When La2Rh (R-3m) is calculated with DFT-HSE06 (remark: doubtful: it relaxed to a cell whose proportions differ from the given one's by over 8%), the average volume per atom is 32.9 Å^3/atom.
We ran DFT-PBEsol on CsKBr$_2$ (Fm$\bar{3}$m) (using the RbKBr$_2$ cell parameters) and found that its lowest optical phonon frequency at Γ (imaginary shown as negative) is 85.26 cm-1, its mean clamped-ion dielectric constant is 3.232, its polarization-averaged long-wavelength refractive index is 1.798 and its double refraction (n$_e$ − n$_o$) is 0.000.